* Hf$_{2}$O [P-3m1]: HSE V/N 15.3 Å³/atom
* CaCdYZn [P4mm]: GGA-PBEsol calculated band-gap energy 0.00 eV
* Cu$_{2}$GeSTeSe [P2$_{1}$]: AM05 (remark: doubtful: it includes the strain energy of another functional's geometry) E$_{f}$ -0.15 eV/atom
* WPd$_{2}$ [Immm]: PET-OMAD-S (machine-learned potential) (remark: without LO-TO splitting) highest optical phonon frequency at Γ 221 cm^-1
* GeBi$_{2}$S$_{4}$ [R-3m], 1.5 GPa: DFT-LDA V/N 22.2 Å³/atom
* IrPt4 [I4/m]: r²SCAN lowest zone-center optical phonon frequency (negative if imaginary) 98.17 cm^-1
* PtNiTe$_{4}$ [C2/m]: PBEsol+DMFT largest paramagnetic-state d-shell local moment at long times 0.039 μ_B, maximum short-time (τ = 0) d-shell moment 0.768 μ_B, quasiparticle mass renormalisation 1.026
* BaAg$_{2}$SnS$_{2}$Se$_{2}$ [C2]: PET-OMat-S+D3(BJ) (machine-learned potential) E$_{f}$ -0.79 eV/atom
* Rb$_{2}$HfBrI$_{5}$ [I4mm]: GGA-PBEsol (remark: without LO-TO splitting) highest optical phonon frequency at Γ 194 cm^-1
* HfTi$_{2}$Zr$_{6}$Ag$_{3}$ [Cmmm]: r²SCAN mass density 7.724 g/cm^3, ⟨d$_{NN}$⟩ 3.025 Å, unit-cell parameter a 4.412 Å, length of lattice vector b 13.27 Å, length of lattice vector c 8.408 Å, average bond length from Hf to its 12 closest atoms 3.090 Å
* La2 Rb2 S1 Se3 [P3m1, #156]: HSE m$_{e}$* 0.62 m_e
* MoGeSi [F222]: GGA-PBEsol E$_{f}$ -0.31 eV/atom
* NbWRuC$_{3}$ [Amm2]: r²SCAN V/N 10.5 Å³/atom
* Be$_{2}$PbS$_{3}$ [P-3m1]: PET-OMat-S (machine-learned potential) Voigt–Reuss–Hill shear modulus 31.65 GPa, polycrystalline Young's modulus (Hill) 83.95 GPa, second-order elastic constant C$_{11}$ 115.2 GPa, second-order elastic constant C$_{12}$ 55.61 GPa, second-order elastic constant C$_{13}$ 59.73 GPa, second-order elastic constant C$_{33}$ 150.7 GPa
* GaAl$_{5}$ [P-6m2]: DFT-LDA calculated band-gap energy 0.00 eV
* InSiS$_{3}$ [C2/m]: PBEsol+D3(BJ) (remark: doubtful: it includes the strain energy of another functional's geometry) E$_{f}$ -0.64 eV/atom